First-principles data

Formula & System & Method & Remark & Spacing between cation layers 7 and 8 (counted from the face with the higher vacuum level) [Å] & Spacing between cation layers 8 and 9 (counted from the face with the higher vacuum level) [Å] & Spacing between cation layers 9 and 10 (counted from the face with the higher vacuum level) [Å] \\
\hline
free-standing (010) nanosheet of β-Ga$_{2}$O$_{3}$ (C2/m) containing 10 layers of cations & 2 adsorbed H$_{2}$O per face per 69 Å² surface unit cell, indices based on a 12.2 × 3.0 × 5.8 Å unit cell & r2SCAN+rVV10 & not checked against measurements; sensitive to the arrangement of H & 1.492 & 1.600 & 1.353 \\